Computed values

We ran r2SCAN on AgW<sub>3</sub> [No. 10] (under uniaxial strain of -3% in the [010] direction) and found that its near-Fermi-level density of states (DOS, window half-width ≈ 0.2 eV) is 0.565 states/eV per atom.

When Sn<sub>3</sub>Ir<sub>2</sub>Fe [No. 65] is calculated with AM05, the near-Fermi-level density of states (DOS, window half-width ≈ 0.2 eV) is 0.909 states/eV per atom, the spin polarisation near the Fermi level is -66.66 % and the maximum site-projected spin moment is 1.668 μB.

We ran TPSS on Al<sub>3</sub>CuNiPt [No. 156] and found that its near-Fermi-level density of states (DOS, window half-width ≈ 0.2 eV) is 0.249 states/eV per atom.

When ordered In<sub>0.5</sub>Al<sub>0.5</sub>Sb [No. 38] ([100]–[010] shear strain: +1.5%) is calculated with PBE+D3(BJ) (remark: doubtful: it relaxed to a cell whose proportions differ from the given one's by over 8%), the near-Fermi-level density of states (DOS, window half-width ≈ 0.2 eV) is 0.353 states/eV per atom, the E<sub>strained</sub> − E<sub>unstrained</sub> is 0.441 meV per atom and the shear stress σ<sub>s</sub> is 0.403 GPa.

When TaHfC<sub>2</sub> [No. 123] is calculated with LAK, the near-Fermi-level density of states (DOS, window half-width ≈ 0.2 eV) is 0.241 states/eV per atom and the average band velocity magnitude at E<sub>F</sub> is 8.925 10⁵ m/s.

When Sn<sub>2</sub>InCu<sub>3</sub>Ag<sub>2</sub> [No. 6] is calculated with WC, the near-Fermi-level density of states (DOS, window half-width ≈ 0.2 eV) is 0.330 states/eV per atom.

We ran r2SCAN on TaNbSe5 [I4mm] and found that its near-Fermi-level density of states (DOS, window half-width ≈ 0.2 eV) is 0.480 states/eV per atom.

We ran optB86b-vdW on NiSi<sub>2</sub> [No. 140] and found that its near-Fermi-level density of states (DOS, window half-width ≈ 0.2 eV) is 0.299 states/eV per atom.